Computed values

Crystal  Theory  Valence offset (film less substrate) [eV]  Conduction offset (film less substrate) [eV]
MgAs4(100)/P(010) heterojunction  r2SCAN+rVV10 with HSE06 band edges  -0.321  0.689